Formula, Space group, Method, Shear modulus [GPa], Young's modulus [GPa], Poisson ratio, Density [g/cm³], Hydrostatic bulk modulus [GPa], Universal anisotropy index
Ca1 Ni1 O8 S2, C2/m, r2SCAN+U, 42.0, 105, 0.25, 3.32, 64.2, 0.81